Calculated properties

The (101) surface of Nb5Ge3 (I4/mcm) was studied in RPBE, where its energy of hydrogen adsorption with the revised Perdew–Burke–Ernzerhof (RPBE) functional equals -0.99 eV, its energy of nitrogen adsorption with the revised Perdew–Burke–Ernzerhof (RPBE) functional equals -2.15 eV and its RPBE adsorption energy difference E_ads(H) − E_ads(N) equals 1.17 eV.

A (10-14) slab of PbAc2Sb (R-3m, #166) was studied in RPBE, where its energy of hydrogen adsorption with the revised Perdew–Burke–Ernzerhof (RPBE) functional equals -0.11 eV, its RPBE-calculated adsorption energy E_ads for CO equals -0.61 eV and its relative adsorption energy Ead(H) − Ead(CO) at the RPBE level equals 0.50 eV.

The (103) surface of YNi2Si2 (I4/mmm) was studied in RPBE, where its energy of hydrogen adsorption with the revised Perdew–Burke–Ernzerhof (RPBE) functional equals -0.27 eV, its energy of nitrogen adsorption with the revised Perdew–Burke–Ernzerhof (RPBE) functional equals -0.72 eV and its RPBE adsorption energy difference E_ads(H) − E_ads(N) equals 0.45 eV.

A (001) slab of Co4La3Ge2Si2 (I4/mmm, #139) was studied in RPBE, where its energy of hydrogen adsorption with the revised Perdew–Burke–Ernzerhof (RPBE) functional equals -0.25 eV, its energy of nitrogen adsorption with the revised Perdew–Burke–Ernzerhof (RPBE) functional equals -0.50 eV and its RPBE adsorption energy difference E_ads(H) − E_ads(N) equals 0.25 eV.

Within RPBE, a (103) slab of Sn4PdRh2Mg2 (I-4m2, #119) is found to have an energy of hydrogen adsorption with the revised Perdew–Burke–Ernzerhof (RPBE) functional of -0.41 eV, a RPBE-calculated adsorption energy E_ads for CO of -1.51 eV and a relative adsorption energy Ead(H) − Ead(CO) at the RPBE level of 1.11 eV.

A (103) slab of Cu2ThGeSi (I4mm, #107) was studied in RPBE, where its energy of hydrogen adsorption with the revised Perdew–Burke–Ernzerhof (RPBE) functional equals -0.15 eV, its RPBE-calculated adsorption energy E_ads for CH3 equals 0.66 eV and its relative adsorption energy Ead(H) − Ead(CH3) at the RPBE level equals -0.81 eV.

Within RPBE, a (100) slab of RhTaSb (Pnma, #62) is found to have an energy of hydrogen adsorption with the revised Perdew–Burke–Ernzerhof (RPBE) functional of -0.19 eV, a RPBE-calculated adsorption energy E_ads for CH3 of 0.42 eV and a relative adsorption energy Ead(H) − Ead(CH3) at the RPBE level of -0.60 eV.

Within RPBE, the (001) surface of AcRuSn2 (P21/m) is found to have an energy of hydrogen adsorption with the revised Perdew–Burke–Ernzerhof (RPBE) functional of 0.08 eV, a RPBE-calculated adsorption energy E_ads for CO of -0.46 eV and a relative adsorption energy Ead(H) − Ead(CO) at the RPBE level of 0.54 eV.

A (100) slab of CoSmC2 (Amm2, #38) was studied in RPBE, where its energy of hydrogen adsorption with the revised Perdew–Burke–Ernzerhof (RPBE) functional equals -0.61 eV, its energy of nitrogen adsorption with the revised Perdew–Burke–Ernzerhof (RPBE) functional equals 0.24 eV and its RPBE adsorption energy difference E_ads(H) − E_ads(N) equals -0.85 eV.

A (001) slab of RuLaGe (P4/nmm, #129) was studied in RPBE, where its energy of hydrogen adsorption with the revised Perdew–Burke–Ernzerhof (RPBE) functional equals -0.01 eV, its RPBE-calculated adsorption energy E_ads for CH3 equals 0.83 eV and its relative adsorption energy Ead(H) − Ead(CH3) at the RPBE level equals -0.85 eV.

A (001) slab of AlRh2Mg2 (I4/mmm, #139) was studied in RPBE, where its energy of hydrogen adsorption with the revised Perdew–Burke–Ernzerhof (RPBE) functional equals 0.09 eV, its RPBE-calculated adsorption energy E_ads for CH3 equals 1.07 eV and its relative adsorption energy Ead(H) − Ead(CH3) at the RPBE level equals -0.98 eV.

A (110) slab of L21 ZnNi2Ge was studied in RPBE, where its energy of hydrogen adsorption with the revised Perdew–Burke–Ernzerhof (RPBE) functional equals -0.22 eV, its RPBE-calculated adsorption energy E_ads for CH3 equals 1.28 eV and its relative adsorption energy Ead(H) − Ead(CH3) at the RPBE level equals -1.50 eV.

A (001) slab of Ir2USi2 (I4/mmm, #139) was studied in RPBE, where its energy of hydrogen adsorption with the revised Perdew–Burke–Ernzerhof (RPBE) functional equals -0.37 eV, its RPBE-calculated adsorption energy E_ads for CO equals -1.55 eV and its relative adsorption energy Ead(H) − Ead(CO) at the RPBE level equals 1.18 eV.

A (001) slab of Ru2YP2 (I4/mmm, #139) was studied in RPBE, where its energy of hydrogen adsorption with the revised Perdew–Burke–Ernzerhof (RPBE) functional equals -0.35 eV, its RPBE-calculated adsorption energy E_ads for CH3 equals 0.48 eV and its relative adsorption energy Ead(H) − Ead(CH3) at the RPBE level equals -0.83 eV.

Within RPBE, a (110) slab of UThTe2 (P4/mmm, #123) is found to have an energy of hydrogen adsorption with the revised Perdew–Burke–Ernzerhof (RPBE) functional of -0.05 eV.

The (0001) surface of TiNbPd8 (R-3m) was studied in RPBE, where its energy of hydrogen adsorption with the revised Perdew–Burke–Ernzerhof (RPBE) functional equals -0.32 eV, its RPBE-calculated adsorption energy E_ads for OH equals 0.97 eV and its relative adsorption energy Ead(H) − Ead(OH) at the RPBE level equals -1.30 eV.

The (10-11) surface of Ir3Te8 (R-3) was studied in RPBE, where its energy of hydrogen adsorption with the revised Perdew–Burke–Ernzerhof (RPBE) functional equals -0.62 eV, its energy of sulfur adsorption with the revised Perdew–Burke–Ernzerhof (RPBE) functional equals 0.06 eV and its RPBE adsorption energy difference E_ads(H) − E_ads(S) equals -0.68 eV.

A (110) slab of Re2NbTi (Fm-3m, #225) was studied in RPBE, where its energy of hydrogen adsorption with the revised Perdew–Burke–Ernzerhof (RPBE) functional equals -0.92 eV, its RPBE-calculated adsorption energy E_ads for OH equals -1.33 eV and its relative adsorption energy Ead(H) − Ead(OH) at the RPBE level equals 0.41 eV.

A (011) slab of Sn4Cu4Er3 (Immm, #71) was studied in RPBE, where its energy of hydrogen adsorption with the revised Perdew–Burke–Ernzerhof (RPBE) functional equals 0.00 eV.

Within RPBE, a (001) slab of RuTmSi (P4/nmm, #129) is found to have an energy of hydrogen adsorption with the revised Perdew–Burke–Ernzerhof (RPBE) functional of -0.18 eV.

The (001) surface of LaNdPt2CdSnGe2 (Immm) was studied in RPBE, where its energy of hydrogen adsorption with the revised Perdew–Burke–Ernzerhof (RPBE) functional equals -0.21 eV, its RPBE-calculated adsorption energy E_ads for CH3 equals 0.76 eV and its relative adsorption energy Ead(H) − Ead(CH3) at the RPBE level equals -0.97 eV.

Within RPBE, a (31-1) slab of W2Tb2C3 (C2/m, #12) is found to have an energy of hydrogen adsorption with the revised Perdew–Burke–Ernzerhof (RPBE) functional of -0.97 eV, an energy of nitrogen adsorption with the revised Perdew–Burke–Ernzerhof (RPBE) functional of -1.12 eV and a RPBE adsorption energy difference E_ads(H) − E_ads(N) of 0.15 eV.

The (110) surface of ZrPdAg (I4mm) was studied in RPBE, where its energy of hydrogen adsorption with the revised Perdew–Burke–Ernzerhof (RPBE) functional equals -0.27 eV.

A (001) slab of Ni2Mg2GeSi (P4/nmm, #129) was studied in RPBE, where its energy of hydrogen adsorption with the revised Perdew–Burke–Ernzerhof (RPBE) functional equals 0.24 eV, its RPBE-calculated adsorption energy E_ads for CH3 equals 0.95 eV and its relative adsorption energy Ead(H) − Ead(CH3) at the RPBE level equals -0.70 eV.

Within RPBE, a (001) slab of CrV3B4 (Amm2, #38) is found to have an energy of hydrogen adsorption with the revised Perdew–Burke–Ernzerhof (RPBE) functional of -0.68 eV, a RPBE-calculated adsorption energy E_ads for OH of -1.47 eV and a relative adsorption energy Ead(H) − Ead(OH) at the RPBE level of 0.79 eV.

A (210) slab of RhMoP (Pnma, #62) was studied in RPBE, where its energy of hydrogen adsorption with the revised Perdew–Burke–Ernzerhof (RPBE) functional equals -0.52 eV, its energy of sulfur adsorption with the revised Perdew–Burke–Ernzerhof (RPBE) functional equals -1.66 eV and its RPBE adsorption energy difference E_ads(H) − E_ads(S) equals 1.15 eV.

A (001) slab of RuSmSi (P4/nmm, #129) was studied in RPBE, where its energy of hydrogen adsorption with the revised Perdew–Burke–Ernzerhof (RPBE) functional equals -0.11 eV.

Within RPBE, a (103) slab of Pd2AcSi2 (I4/mmm, #139) is found to have an energy of hydrogen adsorption with the revised Perdew–Burke–Ernzerhof (RPBE) functional of -0.32 eV, a RPBE-calculated adsorption energy E_ads for CO of -0.91 eV and a relative adsorption energy Ead(H) − Ead(CO) at the RPBE level of 0.58 eV.

A (11-20) slab of Zn3Au5MnMg (R3m, #160) was studied in RPBE, where its energy of hydrogen adsorption with the revised Perdew–Burke–Ernzerhof (RPBE) functional equals 0.19 eV, its RPBE-calculated adsorption energy E_ads for CO equals -0.56 eV and its relative adsorption energy Ead(H) − Ead(CO) at the RPBE level equals 0.74 eV.

A (100) slab of VNb6S8 (P2/m, #10) was studied in RPBE, where its energy of hydrogen adsorption with the revised Perdew–Burke–Ernzerhof (RPBE) functional equals -0.47 eV.

Within RPBE, a (101) slab of PtMgSi (Pnma, #62) is found to have an energy of hydrogen adsorption with the revised Perdew–Burke–Ernzerhof (RPBE) functional of -0.03 eV, a RPBE-calculated adsorption energy E_ads for CO of -0.77 eV and a relative adsorption energy Ead(H) − Ead(CO) at the RPBE level of 0.75 eV.

Within RPBE, a (10-110) slab of Zn4Ag4PdMg (R-3m, #166) is found to have an energy of hydrogen adsorption with the revised Perdew–Burke–Ernzerhof (RPBE) functional of 0.14 eV, a RPBE-calculated adsorption energy E_ads for CO of -0.56 eV and a relative adsorption energy Ead(H) − Ead(CO) at the RPBE level of 0.70 eV.